First-principles data

PBE run on Ba3HfO9Ti2 (Cmmm), uniaxial [100] strain of -1% finished: ΔE vs. the undeformed cell = 1.209 meV per atom, uniaxial stress (+ tensile, − compressive) = -2.673 GPa
SevenNet-0 (machine-learned potential) run on CoGeNiSi (Pmm2), (100) in-plane biaxial strain of -1% finished: ΔE vs. the undeformed cell = 1.469 meV per atom, mean in-plane stress σ_∥ (positive = tensile) = -1.965 GPa